Computed values

Calculations on rhombohedral Re4Ni8Ga3Ge (space group R-3m, rhombohedral) with GGA-PBE yield a net magnetization of 0.00 μ_B/atom.